[r2SCAN on r2SCAN+rVV10 geometries] clean anatase TiO₂(101) surface, surface Ti atom (bonded to 5 O, and to S of the adsorbate; 0.8 Å below the adsorbate-free surface's top heavy atom) beside intact adsorbed BuSH, adsorption density 0.86 nm⁻²: Bader atomic charge q(Ti) in the electronic ground state = 2.26 e, Q_Bader of Ti (final state, incl. core-hole charge) = 2.04 e
[r2SCAN on r2SCAN+rVV10 geometries] Si(100)(2×1) with 0.5 ML OH and 0.5 ML H paired on each dimer, with OH confined to one side of the row, Ti atom (bonded to 4 O, and to O of the surface) of intact adsorbed Ti(OMe)4, adsorption density 0.85 nm⁻² (remark: the surface is metastable, as it has a lower form; at best metastable, as a reacted form is lower): Bader atomic charge q(Ti) in the electronic ground state = 2.25 e